{"formula": "Ga4AlAsSb4", "sg": "R3m, rhombohedral", "xc": "r2SCAN meta-GGA", "remark": "without LO-TO splitting", "highest optical phonon frequency at Γ [1/cm]": 329}
{"formula": "Cu3Sn2Pb", "sg": "R32, rhombohedral", "xc": "r2SCAN meta-GGA", "formation energy [eV/atom]": 0.1}
{"formula": "KBaSb", "sg": "F-43m, cubic", "xc": "DFT (PBEsol)", "computed minimum vertical band gap [eV]": 1.321}
{"formula": "CoIr3Sb4Te4", "sg": "R3, rhombohedral", "xc": "r2SCAN+rVV10", "formation energy [eV/atom]": -0.4}
{"formula": "Mg2CdZnS4", "sg": "P-4m2, tetragonal", "xc": "r2SCAN meta-GGA", "remark": "doubtful", "directionally averaged hole effective mass (harmonic mean) [m_0]": 0.591}
{"formula": "Ga3AlPAs3", "sg": "R3m", "case": "+1.2% biaxial strain in the (11-20) plane", "xc": "PET-OMAD-S (machine-learned potential)", "strain energy [meV atom⁻¹]": 2.778, "average in-plane stress (tensile positive) [GPa]": 1.660}
{"formula": "Ni3SnN", "sg": "Pm-3m, cubic", "case": "(111)-plane biaxial strain: -1.5%", "xc": "optB88-vdW", "average volume per atom [Å^3/atom]": 12}
{"formula": "NiPtH6", "sg": "R-3, rhombohedral", "xc": "DFT (PBEsol)", "remark": "without LO-TO splitting", "highest optical phonon frequency at Γ [1/cm]": 1996}
{"formula": "MgTi2C", "sg": "R3m, rhombohedral", "xc": "rSCAN", "density of states within about 0.2 eV of the Fermi energy [states/eV per atom]": 0.647, "Fermi-surface average of v_F [10⁵ m/s]": 3.004}
{"formula": "NaAlH4", "sg": "Cmcm, orthorhombic", "xc": "HSE06 hybrid DFT", "computed band-gap energy [eV]": 6.0}
{"formula": "LaScTa2O8", "sg": "C2, monoclinic", "xc": "PBE0-1/3", "wavenumber of the lowest-lying optical phonon at the Brillouin zone centre (negative if imaginary) [1/cm]": 88.56}
{"formula": "CdHg5S2Se4", "sg": "P1", "xc": "HSE06 hybrid DFT", "computed minimum vertical band gap [eV]": 0.252}
{"formula": "MgPb2SnSeS3", "sg": "Pm, monoclinic", "xc": "HSE06 hybrid DFT", "directionally averaged hole effective mass (harmonic mean) [m_0]": 0.191, "excess enthalpy over a mechanical mixture of P2/m MgPb2SnS4 and P2/m MgPb2SnSe4 [meV atom⁻¹]": 0.726}
{"formula": "ZnZrNi2", "sg": "P4/mmm, tetragonal", "case": "lattice parameters set to MgZrNi2 values", "xc": "r2SCAN meta-GGA", "density of states within about 0.2 eV of the Fermi energy [states/eV per atom]": 0.690, "Fermi-surface average of v_F [10⁵ m/s]": 3.709, "direction-averaged ω_p [eV]": 4.614, "basal-plane Drude plasma energy ħω_p [eV]": 4.705, "c-axis Drude plasma frequency [eV]": 4.427, "bulk resistivity × MFP, directional mean [10⁻¹⁶ Ω m²]": 10.73}
{"formula": "BeZnI2Br2", "sg": "C2", "xc": "HSE06+BSE", "binding energy of the lowest Q = 0 exciton [eV]": 1.155, "E_X (lowest bright state) [eV]": 3.679, "RI at 589 nm (incl. excitons)": 2.038}
{"formula": "Y2ScIn2", "sg": "Immm, orthorhombic", "xc": "SevenNet-l3i5 (machine-learned potential)", "remark": "doubtful: it relaxed to a cell whose proportions differ from the given one's by over 8%", "Hill-averaged shear modulus G_H [GPa]": 19.35, "Hill Young's modulus E_H [GPa]": 52.34, "isotropic Poisson ratio (VRH)": 0.352, "longitudinal wave velocity of the polycrystalline aggregate [km s⁻¹]": 3.941, "transverse wave speed c_T in a polycrystalline solid [km s⁻¹]": 1.882, "Debye temperature derived from elastic moduli [K]": 208.8}